When Ba2TlIO6 in R3 (fixed Sr2TlIO6 cell) is calculated with GW (G0W0@PBE), the theoretical electronic band gap is 2.92 eV. We ran PET-OMat-S (machine-learned potential) on Y2Pt2In in Immm (remark: without LO-TO splitting) and found that its highest optical phonon frequency at Γ is 177 cm⁻¹. When Sc3Cu2Zn in P4/mmm is calculated with HSE06 hybrid DFT, the density of states within about 0.2 eV of the Fermi energy is 0.505 states/eV per atom, the G_H is 48.50 GPa, the E_VRH is 122.1 GPa, the stiffness matrix element C11 is 137.5 GPa, the stiffness matrix element C12 is 56.43 GPa and the stiffness matrix element C13 is 62.69 GPa. We ran DFT (PBEsol) on LaOsSi3 in I4mm ((001) in-plane biaxial strain of -1%) (remark: without LO-TO splitting) and found that its highest optical phonon frequency at Γ is 410 cm⁻¹. We ran r2SCAN+D3(BJ) on InGa3Te2Se2 in R3m ((0001) in-plane biaxial strain of -0.5%) (remark: without LO-TO splitting) and found that its highest optical phonon frequency at Γ is 292 cm⁻¹. When Pd3PtIn4 in Pm is calculated with r2SCAN meta-GGA, the density of states within about 0.2 eV of the Fermi energy is 0.403 states/eV per atom. When TaNb2N3 in P4/mmm is calculated with LDA+SOC, the density of states within about 0.2 eV of the Fermi energy is 0.775 states/eV per atom. When Mg2HgZnSeTe3 in Cm is calculated with HISS, the conduction-band effective mass is 0.13 m₀. When MgCdPbSiPAs3 in P1 is calculated with DFT-LDA (remark: doubtful: it includes the strain energy of another functional's geometry), the ΔE_mix vs. P1 Mg2PbSiPAs3 and P1 Cd2PbSiPAs3 is -1.362 meV/atom. When Ti3Pd2 in I4/mmm is calculated with DFT (PBEsol), the density of states within about 0.2 eV of the Fermi energy is 1.175 states/eV per atom, the G_H is 51.97 GPa, the E_VRH is 139.5 GPa, the stiffness matrix element C11 is 182.3 GPa, the stiffness matrix element C12 is 134.4 GPa and the stiffness matrix element C13 is 127.2 GPa. When NiSc2S4 in C2/m is calculated with HSE12 (remark: not the ground state), the net magnetization is 0.00 μ_B/atom. When Cs5F4Br in C2/m is calculated with AM05, the average volume per atom is 31.7 Å^3/atom. We ran r2SCAN meta-GGA on CaLi2InS4 in I-42m and found that its density of states within about 0.2 eV of the Fermi energy is 0.847 states/eV per atom. When NaLi3Be2Te2S2 in Cm is calculated with HISS, the average volume per atom is 19.4 Å^3/atom. When Zn2Y2Cu2As3P in Cm is calculated with HSE06 hybrid DFT (remark: doubtful), the conduction-band effective mass is 0.35 m₀. When Nb2GeC MAX phase in P63/mmc is calculated with PET-OMat-S (machine-learned potential) (remark: without LO-TO splitting), the highest optical phonon frequency at Γ is 597 cm⁻¹. We ran rVV10 on Zn3InAlS6 in R3m and found that its incompressibility is 60 GPa. We ran DFT-LDA on Au2WS4 in I-42m and found that its hole eff. mass (directional harmonic avg.) is 0.599 m₀, its G_H is 24.67 GPa, its E_VRH is 61.90 GPa, its stiffness matrix element C11 is 138.5 GPa and its stiffness matrix element C12 is 28.82 GPa. When InAl2Ga4P4Sb3 in Cm is calculated with r2SCAN meta-GGA, the E_f is -0.37 eV/atom. When TiNb2Pt in Ama2 is calculated with r2SCAN meta-GGA, the electron-phonon coupling strength λ is 0.435 and the average distance an electron travels between collisions at 300 K is 4.357 nm. We ran r2SCAN meta-GGA on MgZn5O6 in P-3m1 (uniaxial [0001] strain of +0.5%) (remark: without LO-TO splitting) and found that its highest optical phonon frequency at Γ is 617 cm⁻¹. When full-Heusler VRu2Si (at p = 2.5 GPa) is calculated with LAK (remark: not the ground state), the density of states within about 0.2 eV of the Fermi energy is 0.544 states/eV per atom, the average v_F is 2.132 10⁵ m/s, the spin polarization near the Fermi level is 99.79 % and the largest on-site spin moment is 1.060 μ_B. When HgMgZnS2Se in Pm is calculated with r2SCAN meta-GGA, the hole eff. mass (directional harmonic avg.) is 0.336 m₀, the Γ-point frequency of the computational cell's topmost phonon branch is 344.1 cm⁻¹ and the ΔE_mix vs. R3m HgZn2S2Se and R3m HgMg2S2Se is 5.696 meV/atom. When Mg2IrAl3 in R-3m is calculated with SevenNet-l3i5 (machine-learned potential), the incompressibility is 101 GPa. When tantalum(IV) selenide (TaSe2) in P63/mmc is calculated with HSE06 hybrid DFT, the density of states within about 0.2 eV of the Fermi energy is 0.475 states/eV per atom. We ran HSE06+BSE on boron nitride (BN) in P-6m2 (uniaxial [1-100] strain of -3%) and found that its E_b^exc of the direct-exciton ground state is 0.672 eV, its lowest bright exciton energy is 5.166 eV and its refractive index n at 589 nm with electron-hole interaction is 2.172. In the lab, unstrained BN (hexagonal, P63/mmc) shows an exciton binding energy of 150 meV (approximate). In the lab, unstrained BN (zincblende, F-43m) shows a refractive index of 2.1 (300 K). We ran PET-OMat-S (machine-learned potential) on In2TeSeH2 in P-6m2 and found that its average volume per atom is 19.0 Å^3/atom. When Ba2Lu2O5 in P4/mmm ((001) in-plane biaxial strain of -3%) is calculated with r2SCAN+D4, the average volume per atom is 16.6 Å^3/atom. We ran BLYP on In3GaAlP5 in Cm and found that its average volume per atom is 25.3 Å^3/atom. We ran PET-MAD-S 1.6 (machine-learned potential) on Ti4Pt in R-3m and found that its stiffness matrix element C44 is 44.78 GPa, its Poisson's ratio ν_H in the Hill approximation is 0.323, its polycrystalline P-wave velocity is 4.894 km/s, its isotropic aggregate V_S is 2.501 km/s and its Debye temperature (elastic) is 329.3 K. When MgY2GeO6 in R-3 is calculated with BLYP (remark: doubtful: it includes the strain energy of another functional's geometry), the E_f is -2.87 eV/atom. We ran r2SCAN meta-GGA on PdNiAgIn2 in P3m1 (at p = 8 GPa) and found that its resistivity ρ at 300 K is 9.3 μΩ·cm.